Simulation summary

compound & symmetry & functional & magnetic moment [μB per atom] \\
\hline
Ti2MoAu2 & I4/mmm & r2SCAN meta-GGA & 0.00 \\